{"formula": "tetragonal Ni-Ag compound NiAg8 (1 1 0) surface", "sg": "I4/mmm", "case": "18.0 Å slab", "xc": "GGA-PBEsol", "surface energy [J/m²]": 1.1}